Co2Pt2GeSi [P4mm] was studied in r2SCAN, where its interband imaginary permittivity ε″ at 0.5 eV equals 33, its interband imaginary permittivity ε″ at 0.75 eV equals 27, its interband imaginary permittivity ε″ at 1 eV equals 31, its interband imaginary permittivity ε″ at 1.25 eV equals 31, its interband imaginary permittivity ε″ at 1.5 eV equals 26 and its interband imaginary permittivity ε″ at 2 eV equals 19. Within r2SCAN, CaNi₂In₉ [P6/mmm, no. 191] is found to have an interband imaginary permittivity ε″ at 3 eV of 14 and an interband imaginary permittivity ε″ at 5 eV of 3.8. ScZrRuCu [F4̄3m, no. 216] was studied in r2SCAN, where its interband imaginary permittivity ε″ at 3 eV equals 15 and its interband imaginary permittivity ε″ at 5 eV equals 11. Within r2SCAN, ZrNi₄Ru [F4̄3m, no. 216] is found to have an interband imaginary permittivity ε″ at 0.5 eV of 83, an interband imaginary permittivity ε″ at 0.75 eV of 101, an interband imaginary permittivity ε″ at 1 eV of 72, an interband imaginary permittivity ε″ at 1.25 eV of 44, an interband imaginary permittivity ε″ at 1.5 eV of 37 and an interband imaginary permittivity ε″ at 2 eV of 24.